Computed values

formula, symmetry, functional, mean electron mass [m_e]
Ag3BrI2, No. 164, r²SCAN, 0.19